Computed values

formula	system	method	remark	shortest bond from adsorbate Ru to surface Ru [Å]	longest C-C bond length within the adsorbate [Å]	longest Ru-C bond length within the adsorbate [Å]
Ru(EtCp) adsorbed on Ru(10-15) precovered with 11.8 O per nm²	slab cell with a surface area of 1.35 nm²	rev-vdW-DF2	the search may have missed a lower arrangement of the layer	2.74	1.53	2.22